DFT results

Task: estimate the PBE0@PBE result for InGa2N3 [No. 8] (-1% (100) biaxial strain).
Answer: calculated Eg 2.26 eV